Simulation summary

In2Cd3Se6 [No. 146]
functional: r2SCAN+rVV10
volume: 28.8 Å³/atom

Au5Ag4Pd [No. 2]
functional: r2SCAN
volume: 17.1 Å³/atom

CuMnFe4O8 [F-43m]
functional: r2SCAN+U
volume: 10.9 Å³/atom

Zn6Ca [No. 62]
functional: r2SCAN
volume: 16.3 Å³/atom

TlCuO [I-4m2]
functional: r2SCAN
volume: 19.0 Å³/atom

BiPd2 [No. 139]
functional: r2SCAN
volume: 18.6 Å³/atom

NiCo2W [No. 139]
functional: r2SCAN
volume: 11.7 Å³/atom

Nb4SrO6 [No. 123]
functional: r2SCAN
volume: 12.8 Å³/atom